Computed values

r2SCAN with HSE06 band edges + a polaron self-interaction correction run on zinc-blende CdS (space group F-43m), Bi on Cd's site (remark: spin-orbit coupling matters here, and is left out) finished: (+/0) donor level above the valence band = 2.04 eV, (+/0) donor level below the conduction band = 0.07 eV
DLPNO-CCSD(T)/CBS//B3LYP-D4 plus ωB97M-V/SMD solvation run on the aqueous cleavage of the Si-C bond of SiF3-C2H5 (a cluster model of a low-k film, as made or after a plasma) by OH⁻, 3 further explicit waters, etchant at 1 mol/L, associative path (remark: this method missed its lab check; the change with temperature is unreliable) finished: per-bond log10 TST rate (rate in s⁻¹) for 1 M etchant at T = 80 °C = -9.5
HISS run on cubic Y2O3 (space group Ia-3), Ge on Y's site, on the Y site with 6 O neighbours at a mean 2.28 Å, net spin 0 μB at charge +1 and 1 μB at charge 0 (remark: one charge is never the lowest (negative U); other motions may carry the capture; the carrier changes its orbital on the way; one vibration describes it poorly; the host also self-traps holes; from an extrapolated curve; such barriers missed their lab check, and real ones can be far lower) finished: activation barrier for capture of a hole at charge 0, Marcus model = 0.69 eV
rev-vdW-DF2 run on HF on F-precovered (15.4 F/nm²) Ru/Si-terminated CsCl-type RuSi(110), supercell area of 0.97 nm² (remark: the surface itself rearranges; the layer rearranges into a lower form than its reference; an adsorbed state may be short-lived; the layer has a lower arrangement that the search missed; the search may have missed a lower arrangement of the layer; may include a further rebuilding of the surface; the layer is metastable) finished: d_F–H of the adsorbed species = 0.94 Å